PET-OMat-S (machine-learned potential) gives the (111) surface of antifluorite K2Se (Fm-3m) (8.6 Å film) a surface energy of 0.16 J/m².